Simulation summary

[evGW0@r2SCAN] tetragonal CaGa2Se4 (calcium selenogallate) in P-42m: calculated Eg^dir = 2.767 eV